orthorhombic TiSiTaC3 (Imm2); HSE06; density of states within about 0.2 eV of the Fermi level: 0.192 states/eV per atom